Formula	Symmetry	Functional	Result
Cu3Pt12Ni	P4/mmm, #123	r2SCAN meta-GGA	average partial charge on nickel by Bader partitioning 0.57 e; average partial charge on platinum by Bader partitioning -0.17 e; average partial charge on copper by Bader partitioning 0.51 e
C30H24N4	P-1	r2SCAN+rVV10	average partial charge on carbon by Bader partitioning 0.13 e; average partial charge on hydrogen by Bader partitioning 0.06 e; average partial charge on nitrogen by Bader partitioning -1.32 e
C21H14BrFO2S	P-1, #2	r2SCAN+rVV10	average partial charge on carbon by Bader partitioning 0.04 e; average partial charge on hydrogen by Bader partitioning 0.07 e; average partial charge on oxygen by Bader partitioning -1.24 e; average partial charge on sulfur by Bader partitioning 1.43 e; average partial charge on bromine by Bader partitioning -0.12 e; average partial charge on fluorine by Bader partitioning -0.69 e
Sn2ZnLi2	I41/amd, #141	r2SCAN meta-GGA	average partial charge on lithium by Bader partitioning 0.87 e; average partial charge on zinc by Bader partitioning -0.37 e; average partial charge on tin by Bader partitioning -0.69 e
AlZn3V12	Pmmm, #47	r2SCAN meta-GGA	average partial charge on vanadium by Bader partitioning 0.31 e; average partial charge on zinc by Bader partitioning -1.10 e; average partial charge on aluminum by Bader partitioning -0.46 e
CeMnSi	P4/nmm	r2SCAN meta-GGA	average partial charge on cerium by Bader partitioning 1.15 e; average partial charge on manganese by Bader partitioning 0.34 e; average partial charge on silicon by Bader partitioning -1.49 e
Ga3CuRh4	Pmmm, #47	r2SCAN meta-GGA	average partial charge on rhodium by Bader partitioning -0.56 e; average partial charge on copper by Bader partitioning 0.22 e; average partial charge on gallium by Bader partitioning 0.68 e
Be2CsF5	P4132, #213	r2SCAN meta-GGA	average partial charge on cesium by Bader partitioning 0.95 e; average partial charge on beryllium by Bader partitioning 1.78 e; average partial charge on fluorine by Bader partitioning -0.90 e
Fe2VTa3	P4/mmm, #123	r2SCAN meta-GGA	average partial charge on tantalum by Bader partitioning 0.45 e; average partial charge on vanadium by Bader partitioning 0.33 e; average partial charge on iron by Bader partitioning -0.83 e
PtHgCuO4	Imma, #74	r2SCAN+U	average partial charge on copper by Bader partitioning 1.20 e; average partial charge on mercury by Bader partitioning 1.02 e; average partial charge on platinum by Bader partitioning 1.62 e; average partial charge on oxygen by Bader partitioning -0.96 e
AlCr2Ti2C3 MAX phase	-	r2SCAN meta-GGA	average partial charge on titanium by Bader partitioning 1.75 e; average partial charge on chromium by Bader partitioning 0.77 e; average partial charge on aluminum by Bader partitioning 0.09 e; average partial charge on carbon by Bader partitioning -1.71 e
CuLaSe2	P21/c, #14	r2SCAN meta-GGA	average partial charge on lanthanum by Bader partitioning 1.83 e; average partial charge on copper by Bader partitioning 0.34 e; average partial charge on selenium by Bader partitioning -1.08 e